Calculated properties

We ran r²SCAN+U on FeTiO3 (Cc) and found that its m_e* (DOS) is 6.5 mₑ, its 300 K effective density of conduction-band states N_C is 4.2e+20 cm⁻³, its energy separation to the next conduction band of the same spin is 0.03 eV, its effective mass of a hole (m*_h) is 24 mₑ, its valence band DOS mass is 33 mₑ and its effective DOS N_v (T = 300 K) is 4.8e+21 cm⁻³.